DFT results

Al on the Hf site complexed with W on the Hf site in monoclinic hafnium oxide (charge 0, spin 1/2, about C1 symmetry, nucleus: O with 1 W at 1.93 Å and 2 Hf at 2.16 Å, 1.93 Å from the atom with the most spin) was studied in PBEsol on HSE06 geometries, where its ¹⁷O hyperfine coupling (A<sub>xx</sub> + A<sub>yy</sub> + A<sub>zz</sub>)/3 equals 3.38 MHz, its A<sub>dip</sub>(¹⁷O) (A∥ = A<sub>iso</sub> + 2A_dip) equals -5.32 MHz and its Voronoi atomic spin population ρ equals 0.037 electrons.